amorphous SiO2 surface with an OH density of 4.1 nm⁻², tetrakis(ethylmethylamido)hafnium adsorbed on a full inhibitor layer of butylphosphonic acid (bound by BuPO3H2 + OH* → PC4H10O3* + H2O; 3.4 per nm²), 1.45 nm² cell
functional: rev-vdW-DF2//r²SCAN+rVV10
remark: not checked against measurements; one patch of a glass that a learned potential made; the slab has a lower form
ΔE_ads for the molecularly adsorbed state (negative = stable): -0.90 eV

clean (110) facet of W, tetrakis(dimethylamido)hafnium adsorbed on a full inhibitor layer of acetylacetone (enol) (bound by Hacac → C5H7O2* + ½ H2; 2.7 per nm²), less one molecule per cell,, 1.48 nm² cell
functional: r²SCAN+rVV10
remark: not checked against measurements
ΔE_ads for the molecularly adsorbed state (negative = stable): -0.92 eV

amorphous HfO2 surface with an OH density of 6.7 nm⁻², MoCl5 adsorbed on a full inhibitor layer of acetylacetone (enol) (bound by Hacac + OH* → C5H7O2* + H2O; 3.3 per nm²), less one molecule per cell,, 1.19 nm² cell
functional: HSE06-D3(BJ)//r²SCAN+rVV10
remark: not checked against measurements; its electronic state is in doubt; one patch of a glass that a learned potential made
ΔE_ads for the molecularly adsorbed state (negative = stable): -0.75 eV

clean (0001) facet of Ru, Mo(C6H6)2 adsorbed, 1.01 nm² cell
functional: r²SCAN+rVV10
remark: a structure isn't fully relaxed; crowded by its periodic images; the adsorbed molecule has a nearly broken bond
ΔE_ads for the molecularly adsorbed state (negative = stable): -4.47 eV

amorphous Al2O3 with 7.2 OH per nm², MoF6 adsorbed on a full inhibitor layer of (dimethylamino)trimethylsilane (bound by SiMe3(NMe2) + H* → SiC3H9* + C2H7N; 2.7 per nm²), 1.11 nm² cell
functional: r²SCAN+rVV10
remark: not checked against measurements; one patch of a glass that a learned potential made; the slab has a lower form
ΔE_ads for the molecularly adsorbed state (negative = stable): -0.54 eV

clean (110) facet of Mo, bis(ethylbenzene)molybdenum adsorbed on a full inhibitor layer of pyridine (bound by pyridine → C5H4N* + ½ H2; 4.6 per nm²), 1.54 nm² cell
functional: rev-vdW-DF2//r²SCAN+rVV10
remark: not checked against measurements; a structure isn't fully relaxed
ΔE_ads for the molecularly adsorbed state (negative = stable): -0.67 eV

amorphous Si3N4 surface with 4.3 NH2 nm⁻² and 4.3 NH nm⁻², bis(cyclopentadienyl)dimethylhafnium adsorbed on a full inhibitor layer of acetylacetone (enol) (bound by Hacac + NH2* → C5H7O2* + NH3; 3.4 per nm²), 1.16 nm² cell
functional: r²SCAN+rVV10
remark: not checked against measurements; one patch of a glass that a learned potential made; the slab has a lower form
ΔE_ads for the molecularly adsorbed state (negative = stable): -0.75 eV

pristine (100) surface of TiN, MoCl5 adsorbed on a full inhibitor layer of HCOOH (bound by HCOOH → CHO2* + ½ H2; 5.6 per nm²), 1.78 nm² cell
functional: r²SCAN+rVV10
remark: not checked against measurements; the adsorbed precursor is ionized, so this holds only at about one per cell
ΔE_ads for the molecularly adsorbed state (negative = stable): -1.57 eV

clean (111) facet of Cu, H2O adsorbed on a full inhibitor layer of pyridine (bound by pyridine → C5H4N* + ½ H2; 4.7 per nm²), 1.48 nm² cell
functional: optB88-vdW//r²SCAN+rVV10
remark: r2SCAN+rVV10 missed its lab check on layers' densities and losses
ΔE_ads for the molecularly adsorbed state (negative = stable): -0.32 eV